Simulation summary

Crystal; Space group; System; Method; Remark; Result
Ge2 O6 Ti1; P-31m; on the lattice of ZrGe2O6; MACE-MPA-0 (machine-learned potential); -; "GH 90.09 GPa; E_VRH 220.3 GPa; c11 273.5 GPa; c12 108.9 GPa; c13 54.57 GPa; c33 224.9 GPa"
C8H7BrO2Ru; P-1; at 6 GPa; HSE06+D3(BJ); -; calculated band gap Eg 3.71 eV
Mg3 Se5 Te1 Zn3; P3m1; on the lattice of Cd3Zn3Se5Te; r²SCAN; -; "strong-absorption edge at α = 10 × 10⁴ cm⁻¹ 3.308 eV; R at 589 nm 20.05 %; index of refraction n for 589 nm light 2.620; k at 589 nm 0.042; index of refraction n for 193 nm light 2.130; k at 193 nm 1.687"
Al4 As3 Ga2 N3; Cm; -2% uniaxial strain along [010]; mBEEF; -; near-Fermi-level density of states (DOS, window half-width ≈ 0.4 eV) 0.073 states/eV per atom
C9H9ClO3; P21; at 1 GPa; RS-DDH; -; calculated minimum direct band gap 5.815 eV
carbon dioxide; Pbcn; -; HSE06; doubtful: it includes the strain energy of another functional's geometry; E − E(Cmce) 2.47 meV atom⁻¹
Hg2 In1 Li1 S2 Se2; P-4; +2% biaxial strain in the (001) plane; PBEsol; -; "orientationally averaged effective hole mass (harmonic average) 0.263 m_0; strain energy 2.505 meV atom⁻¹; average in-plane stress (tensile positive) 0.811 GPa"
double perovskite LiBa2O6I; -; -; DD-RSH-CAM; -; calculated band gap Eg 5.73 eV
Ge1 Hf1 Os4 Zn2; P4/mmm; -; LDA (VWN); -; calculated band gap Eg 0.00 eV
Ag1 In1 S1 Se1; R3m; -; HSE06; -; "lattice parameter a 3.867 Å; unit cell dimension c 19.79 Å; density 6.486 g/cm³; mean NN distance 2.725 Å"
tin ditelluride; R-3m; -; BEEF-vdW; -; near-Fermi-level density of states (DOS, window half-width ≈ 0.2 eV) 0.563 states/eV per atom
O6 Sn1 Sr2 Zr1; P4/mmm; -; GW (G0W0@HSE06); -; "calculated minimum direct band gap 5.522 eV; median optical transition energy E_med 11.26 eV"
Ti5W4Ir; P4/mmm; -; r²SCAN; -; "c33 280.5 GPa; c44 63.92 GPa; Poisson's ratio from the Hill-averaged bulk and shear moduli 0.374; longitudinal wave velocity of the polycrystalline aggregate 4.814 km/s; polycrystalline shear wave velocity 2.161 km/s; ΘD (elastic) 290.4 K"
α-carbon monoxide; P213; -; vdW-DF2; -; calculated band gap Eg 5.85 eV
Ge1 Nb1 O4; I-4; -; PBEsol+DMFT; -; "largest long-lived d-shell local moment in the paramagnetic state 0.555 Bohr magnetons; maximum instantaneous local moment of a d shell 1.466 Bohr magnetons"
Ba1 Hg1 Zn2; R3m; -; r²SCAN+SOC; -; volume per atom 26.4 Å^3/atom
Al3 Ga5 N1 Sb7; Pmm2; -; r²SCAN; -; formation energy -0.14 eV atom⁻¹
TiIr; Pm-3m; at 8 GPa; LDA; doubtful; mean Fermi velocity ⟨vF⟩ 2.981 10⁵ m/s
Ag1 Sb2 Te4; P3m1; -; r²SCAN; -; near-Fermi-level density of states (DOS, window half-width ≈ 0.2 eV) 0.446 states/eV per atom
scheelite-type lutetium vanadate; I41/a; +1.6% uniaxial strain along [100]; r²SCAN; -; conduction-band effective mass 2.27 m_0
Hf1 Nb2 Ni4 Si8 Ta1; I4mm; spins alternating (110) planes; PBEsol; -; magnetic moment 0.03 μB per atom
Ga7 P5 Sb2; R3m; -; r²SCAN; -; volume per atom 22.5 Å^3/atom
Hf5 S4; I4/m; -; HSE06; -; formation energy -1.19 eV atom⁻¹
C6H16Ga2Cl4N2; P-1; on the lattice of C6H16Al2Cl4N2; rVV10; -; conduction-band effective mass 1.85 m_0